Calculated properties

Q: What does rev-vdW-DF2 give for OCCHCO* on Rh(100) (remark: this method missed its lab check)?
A: The E_form (ref. H2O(g), CH4(g), H2(g)) is 3.75 eV.

Task: estimate the rev-vdW-DF2 result for Rh(CO) on Al/Rh-terminated RhAl(110) with 11.9 preadsorbed Al atoms/nm² (A = 1.01 nm²) (remark: this method missed its lab check on clean surfaces).
Answer: formation energy w.r.t. Rh(s) + CH4(g) + H2O(g) + H2(g) -0.30 eV and coverage-induced change in adsorption energy from the clean surface (positive if weaker) -2.04 eV